First-principles data

When a Ga atom (bonded to 4 O; 3.07 Å from the defect) (the lower in coupling of 2 such) at an O vacancy (charge +2; the missing O was bonded to 2 Ga and 1 Zn; nearest metals Ga at 1.8 Å, Zn at 2.3 Å, Ga at 2.4 Å, Ga at 3.1 Å and Ga at 3.1 Å) in a-Ga-Zn-O (cation ratio Ga:Zn = 2:1) is calculated with LAK on r2SCAN geometries (remark: such values missed their lab check; a learned potential made the glass), the quadrupole interaction constant C_Q of the ⁷¹Ga nucleus is -11.7 MHz.
We ran HSE06 on r2SCAN geometries on a Ga atom (bonded to 5 O; to 4 O without the defect; 2.54 Å from the defect) (the higher in coupling of 2 such) at interstitial H (charge -1; as a hydroxyl; nearest metals Ga at 2.4 Å, Zn at 2.4 Å, Ga at 2.5 Å, Ga at 2.5 Å and In at 2.8 Å) in In-Ga-Zn oxide (amorphous, 1:4:1 metal atomic ratio) (remark: such values missed their lab check; a learned potential made the glass; metals trap two of the electrons, and in HSE06 such forms are almost never as stable as charge +1) and found that its quadrupole interaction constant C_Q of the ⁷¹Ga nucleus is 26.7 MHz.